{"formula": "Fe5PtNi4 (110)", "sg": "Pmmm", "case": "6.3 Å slab", "xc": "r²SCAN", "remark": "doubtful: it includes the strain energy of another functional's geometry", "surface energy γ [J/m^2]": 2.19}
{"formula": "WMoS2Se2", "sg": "Cm", "xc": "DFT-LDA", "electron effective mass [m0]": 0.57}
{"formula": "Li3Au", "sg": "Fm-3m", "case": "(110) surface, 11.0 Å film", "xc": "GGA-PBE", "remark": "doubtful: it includes the strain energy of another functional's geometry", "surface energy γ [J/m^2]": 0.65}
{"formula": "TiSnSe4", "sg": "Imma", "case": "(110) surface, 8.0 Å film", "xc": "GGA-PBE", "surface energy γ [J/m^2]": 0.18}
{"formula": "Zr2Co21B6", "sg": "Fm-3m", "case": "neutral vacancy on the cobalt sublattice (12-fold site), 29-atom supercell, elemental reference states", "xc": "GGA-PBE", "ΔEf [eV]": 1.16}
{"formula": "VNiSi", "sg": "F-43m", "xc": "GGA-PBE", "c12 [GPa]": 132.8, "c44 [GPa]": 86.18, "highest spin magnetic moment among all atomic sites [Bohr magnetons]": 0.744}
{"formula": "TaMoSe4", "sg": "Cm", "case": "two-dimensional (2D) nanosheet, layer number N = 1", "xc": "SevenNet-l3i5 (machine-learned potential)", "remark": "doubtful: it includes the strain energy of another functional's geometry", "ΔHf [eV/atom]": -0.75}
{"formula": "CsO2 (cesium superoxide)", "sg": "I4/mmm", "case": "neutral vacancy on the cesium sublattice, 24-atom simulation cell, -2% equibiaxial strain parallel to (001)", "xc": "DFT-LDA", "D(E) averaged from about 0.4 eV below to about 0.4 eV above EF [states/eV per atom]": 1.459}
{"formula": "rock-salt YN", "sg": "Fm-3m", "xc": "r²SCAN", "modulus of rigidity (Hill average) [GPa]": 128.5, "isotropic Young's modulus in the Voigt–Reuss–Hill (VRH) scheme [GPa]": 307.9, "c11 [GPa]": 335.3, "c12 [GPa]": 87.55, "c44 [GPa]": 131.7, "Hill-averaged Poisson ratio": 0.198}
{"formula": "GeSb2Se2Te2 (10-11)", "sg": "R-3m", "case": "7.1 Å slab", "xc": "r²SCAN", "D(E) averaged from about 0.2 eV below to about 0.2 eV above EF [states/eV per atom]": 0.358}
{"formula": "wurtzite magnesium telluride (11-20)", "sg": "P63mc", "case": "6.9 Å slab", "xc": "DFT-LDA", "remark": "doubtful: it includes the strain energy of another functional's geometry", "surface energy γ [J/m^2]": 0.45}
{"formula": "HfPdSi", "sg": "Pnma", "case": "substitutional gallium impurity at the silicon site, 1 of 8 replaced", "xc": "GGA-PBEsol", "cell length a [Å]": 6.530, "unit-cell parameter b [Å]": 3.848, "cell length c [Å]": 7.558, "average distance from the dopant site to its 9 nearest neighbors [Å]": 2.667, "ΔV_atom/V_atom [%]": 0.591}
{"formula": "Hf2ZrC3 (10-10)", "sg": "P-3m1", "case": "8.5 Å slab", "xc": "GGA-PBEsol", "workfunction [eV]": 3.92}
{"formula": "Fe3CoNi2", "sg": "P4/mmm", "xc": "GGA-PBEsol", "cell length a [Å]": 2.476, "cell length c [Å]": 10.54}
{"formula": "chalcopyrite silver gallium selenide", "expt.": "band gap 1.83 eV (direct)", "xc": "PW91", "calculated band-gap energy [eV]": 0.18}
{"formula": "β-Si3N4", "sg": "P63/m", "case": "(0001) surface, 5.8 Å film", "expt.": "Si3N4 (amorphous): electron affinity 2.1 eV", "xc": "RPBE", "conduction band minimum below the vacuum level [eV]": 3.74}
{"formula": "ZrCuSiP", "sg": "P4/nmm", "case": "neutral vacancy on the silicon sublattice, 32-atom supercell, elemental reference states", "xc": "GGA-PBEsol", "ΔEf [eV]": 2.11}
{"formula": "TaNbRu2", "sg": "P4/mmm", "xc": "GGA-PBE", "cell length a [Å]": 3.061, "cell length c [Å]": 6.866, "ρ [g/cm^3]": 12.29, "average nearest-neighbor distance [Å]": 2.725, "minimum nearest-neighbour distance [Å]": 2.686}
{"formula": "thorite (thorium silicate)", "case": "(110) face, 5.0 Å slab", "xc": "HSEsol", "calculated band-gap energy [eV]": 5.31}
{"formula": "W4S5Se3", "sg": "Cm", "xc": "HSE06@PBE", "calculated band-gap energy [eV]": 1.31}
{"formula": "Zr2PbSi", "sg": "Pmn21", "xc": "MACE-MPA-0 (machine-learned potential)", "lowest ω_opt(Γ) (< 0 if imaginary) [cm^-1]": 62.33}
{"formula": "wurtzite aluminum nitride", "expt.": "band gap 5.9 eV (wurtzite, 300 K)", "xc": "PW91", "calculated minimum direct band gap [eV]": 4.186}
{"formula": "Mo4S3Se4Te", "sg": "Pm", "case": "substitutional phosphorus impurity at the selenium site (site 4 of 4), 1 of 8 replaced", "xc": "r2SCAN+D3(BJ)", "ΔE_sub [eV]": 1.30}
{"formula": "V2MnCo", "sg": "P4/mmm", "case": "(110) surface, 4.0 Å film", "xc": "vdW-DF-cx", "net spin moment [μ_B/atom]": 0.00}
{"formula": "AlB2-type hafnium diboride (11-20)", "case": "7.8 Å slab", "xc": "vdW-DF", "D(E) averaged from about 0.2 eV below to about 0.2 eV above EF [states/eV per atom]": 0.451}
{"formula": "NbW3Se8", "sg": "P-6m2", "xc": "r²SCAN", "D(E) averaged from about 0.4 eV below to about 0.4 eV above EF [states/eV per atom]": 0.229}
{"formula": "BaCa3F4Cl4", "sg": "I4mm", "xc": "r²SCAN", "mean atomic volume [A^3/atom]": 19.0}
{"formula": "Zn3S2Se", "sg": "I-4m2", "case": "neutral Se vacancy, under -1.5% of biaxial strain in the (001) plane, 30-atom cell, from the pure elements", "xc": "SevenNet-0+D3(BJ) (machine-learned potential)", "ΔEf [eV]": 3.61}
{"formula": "Au9HgSn2", "sg": "C2", "xc": "r²SCAN", "D(E) averaged from about 0.4 eV below to about 0.4 eV above EF [states/eV per atom]": 0.275}
{"formula": "ferrite (iron)", "case": "(001) face, 4.2 Å slab", "expt.": "Fe (Im-3m): mean surface energy 2.1 J/m² (generally measured just below the melting point)", "xc": "GGA-PBEsol", "remark": "doubtful: it includes the strain energy of another functional's geometry", "surface energy γ [J/m^2]": 2.92}
{"formula": "Na2Pt (10-10)", "sg": "P63/mmc", "case": "4.2 Å slab", "xc": "GGA-PBE", "remark": "doubtful: it includes the strain energy of another functional's geometry", "surface energy γ [J/m^2]": 0.35}
{"formula": "zincblende gallium bismuthide (110)", "case": "8.9 Å slab", "xc": "DFT-LDA", "conduction band minimum below the vacuum level [eV]": 4.00}